[HSE06] Bi3Ga3Y10 (P-62m), zirconium-for-yttrium substitution (next to 3 Bi, 2 Ga and 10 Y), 1 out of 20: D(E) averaged from about 0.4 eV below to about 0.4 eV above EF = 0.470 states/eV per atom